Simulation summary

Formula	Symmetry	Case	Theory	Theoretical band gap [eV]
SiC3	No. 115	+4.5% equibiaxial strain in (001), other strain components zero	GW (G0W0@PBE)	2.6
ordered PdGe0.25Si0.75	No. 146	same cell size and shape as Ni4GeSi3	TPSS	0.0
ordered Sn0.25Si0.75O2	No. 5	-	HSE06@PBE	5.4
ScInGaAlS6	No. 146	-1.5% equibiaxial strain in (11-20)	optB88-vdW	1.5